DFT results

We ran r2SCAN on Y2ZrAs3 in I4/mmm and found that its C_abs/V of a small sphere in water (400–700 nm) is 12 μm²/μm³ and its C_abs/V of a small sphere in water (700–1350 nm) is 10 μm²/μm³.

We ran r2SCAN on HfVSi in P4/nmm and found that its C_abs/V of a small sphere in water (400–700 nm) is 13 μm²/μm³ and its C_abs/V of a small sphere in water (700–1350 nm) is 4.4 μm²/μm³.

We ran r2SCAN on MnFe3Al4 in P4/mmm and found that its C_abs/V of a small sphere in water (400–700 nm) is 14 μm²/μm³ and its C_abs/V of a small sphere in water (700–1350 nm) is 4.7 μm²/μm³.

We ran r2SCAN on Ti4Ir5Al in P4/mmm and found that its C_abs/V of a small sphere in water (400–700 nm) is 8.8 μm²/μm³ and its C_abs/V of a small sphere in water (700–1350 nm) is 7.3 μm²/μm³.